DFT results

Pt2TiSi (Cmcm, no. 63) by r²SCAN => mean interband ε″ (800–2500 nm) 22